Calculated properties

r²SCAN run on fcc Rh Σ9 (221)[11̄0] symmetrical tilt grain boundary with Zn impurity, most stable site, one solute atom per 0.87 nm² finished: solute-to-nearest-Rh distance for the Zn solute = 2.64 Å, Q_Bader(Zn solute) = 0.48 e, Voronoi cell volume of the Zn solute = 14.7 Å³